Q: What does r²SCAN give for tetragonal Al₂Rh₂Co₂MnTi (P4̄m2, #115)?
A: The first-neighbor distance r(Co–Al) is 2.56 angstrom, the first-neighbor distance r(Mn–Co) is 2.56 angstrom, the first-neighbor distance r(Rh–Al) is 2.56 angstrom and the first-neighbor distance r(Ti–Rh) is 2.56 angstrom.

Q: What does r²SCAN give for tetragonal ZrMnAl₅ intermetallic (P4/mmm, #123)?
A: The first-neighbor distance r(Mn–Al) is 2.47 angstrom, the Al–Al nearest-neighbor distance is 2.64 angstrom and the first-neighbor distance r(Zr–Al) is 2.92 angstrom.

Task: estimate the r²SCAN result for Zr8Co2Pt (C2/m).
Answer: first-neighbor distance r(Zr–Co) 2.38 angstrom and first-neighbor distance r(Zr–Pt) 2.79 angstrom

Task: estimate the r²SCAN result for La4CoGe2 (P21/m).
Answer: first-neighbor distance r(Co–Ge) 2.34 angstrom, first-neighbor distance r(La–Co) 2.39 angstrom and first-neighbor distance r(La–Ge) 3.02 angstrom

Task: estimate the r2SCAN+U result for triclinic RaFe₂F₇ (radium iron fluoride) (P1̄, #2).
Answer: first-neighbor distance r(Fe–F) 1.88 angstrom and first-neighbor distance r(Ra–F) 2.71 angstrom

Q: What does r²SCAN give for La4NiPt2 (C2/m)?
A: The first-neighbor distance r(Ni–Pt) is 2.69 angstrom, the first-neighbor distance r(La–Ni) is 2.91 angstrom and the first-neighbor distance r(La–Pt) is 2.92 angstrom.

Q: What does r2SCAN+rVV10 give for monoclinic CoCrTe₂ (cobalt chromium telluride) (P2₁/c, #14)?
A: The Co–Co nearest-neighbor distance is 2.34 angstrom, the first-neighbor distance r(Co–Te) is 2.56 angstrom and the first-neighbor distance r(Co–Cr) is 2.71 angstrom.

Q: What does r²SCAN give for trigonal BaSrZnF₆ (barium strontium zinc fluoride) (P3̄1c, #163)?
A: The first-neighbor distance r(Zn–F) is 2.05 angstrom, the first-neighbor distance r(Sr–F) is 2.40 angstrom and the first-neighbor distance r(Ba–F) is 2.62 angstrom.

Task: estimate the r²SCAN result for LaZn2Ga (Amm2).
Answer: Zn–Zn nearest-neighbor distance 2.49 angstrom, Ga–Ga nearest-neighbor distance 2.56 angstrom, first-neighbor distance r(La–Ga) 3.09 angstrom and first-neighbor distance r(La–Zn) 3.10 angstrom

Task: estimate the r2SCAN+rVV10 result for tetragonal Ba₇ZnBi₂O₂ (barium zinc bismuth oxide) (I4/mmm, #139).
Answer: first-neighbor distance r(Ba–O) 2.69 angstrom, first-neighbor distance r(Ba–Bi) 3.55 angstrom and first-neighbor distance r(Ba–Zn) 3.80 angstrom

Task: estimate the r²SCAN result for full-Heusler BiPd₂Y.
Answer: first-neighbor distance r(Pd–Bi) 2.98 angstrom and first-neighbor distance r(Y–Pd) 2.98 angstrom

Q: What does r²SCAN give for Mg6Sn2N (Fm-3m)?
A: The first-neighbor distance r(Mg–N) is 2.14 angstrom and the first-neighbor distance r(Mg–Sn) is 3.12 angstrom.